Calculated properties

1. (001)-(2×1) surface of Si, clean away from the reaction site, reaction BH2* → BH* + H* (decomposition of an adsorbed fragment; the group's H moves to a surface Si atom that is three or more bonds from its site, and its B atom bonds to a surface Ge atom that is bonded to its site) at the two atoms of one dimer (Ge-BH2 and Ge-H), surface supercell of 2.36 nm²: r²SCAN+rVV10 (remark: the surface rearranged as it relaxed) H-Si distance at the transition state (a bond that the reaction forms) 1.66 Å, B-Ge distance at the transition state (a bond that the reaction forms) 2.05 Å, B-H distance at the transition state (a bond that the reaction breaks) 1.86 Å, lower bound on the transition state's imaginary frequency 846 cm-1